{"compound": "monoclinic ZrO2", "space_group": "P21/c", "system": "Cl on O's site next to Mg on Zr's site, charge 0, spin 1/2, on the O site with 3 Zr at a mean 2.09 Å, about C1 symmetry, nucleus: Zr with 7 O at 2.05 to 2.33 Å, 2.15 Å from the atom with the most spin", "method": "r²SCAN on HSE06 geometries", "remark": "this charge is never the stable one", "quadrupole coupling eQVzz/h of ⁹¹Zr [MHz]": 25.7, "net spin on the atom (in its Voronoi cell) [electrons]": -0.011}
{"compound": "ordered Hf0.5Zr0.5O2", "space_group": "Pc", "system": "Sr(Hf)–Sr(Hf), polar orthorhombic phase, Hf and Zr in alternate (001) planes, charge -1, spin 1/2, about C1 symmetry, nucleus: Zr with 7 O at 2.03 to 2.38 Å, 2.11 Å from the atom with the most spin", "method": "PBEsol on HSE06 geometries", "remark": "this charge is never the stable one; the sign means little, as η is near 1", "quadrupole coupling eQVzz/h of ⁹¹Zr [MHz]": -20.4}
{"compound": "monoclinic hafnium oxide", "space_group": "P2_1/c", "system": "Zr(Hf)–Ca(Hf), charge -1, spin 1/2, about C1 symmetry, nucleus: Zr with 7 O at 1.95 to 2.30 Å, part of the defect, 3.83 Å from the atom with the most spin", "method": "hybrid DFT (HSE06)", "remark": "this charge is never the stable one; the sign means little, as η is near 1", "quadrupole coupling eQVzz/h of ⁹¹Zr [MHz]": -32.3, "field-gradient asymmetry η": 0.98}